DFT results

Calculations on fourfold-coordinated vacancy adjacent to Ta and Al in HfO$_{2}$ at Δμ(O) = −1.8 eV with HSE06 yield a thermal ionization energy of the first trapped electron of 1.86 eV, an optical trap depth E$_{opt}$ for the first electron of 3.24 eV and a correlation energy (U) of 0.187 eV.